First-principles data

At the hybrid DFT (HSE06) level, trigonal SrBr₂·6H₂O in P321 shows a calculated band gap E_g of 5.47 eV.